cubic rhodium aluminide (Pm-3m), solute Co atoms, chemical potentials bounded by the elemental phases or spontaneous vacancy formation, competing compounds not considered by PBEsol on r2SCAN geometries (remark: the same calculation in r2SCAN missed its lab check; this route is in doubt) => activation energy for Rh-vacancy-mediated diffusion at equilibrium under Rh-rich conditions, referenced to the most stable site 6.36 eV, equilibrium Ea for Rh-vacancy-assisted diffusion from the ground-state site, Al-rich 3.49 eV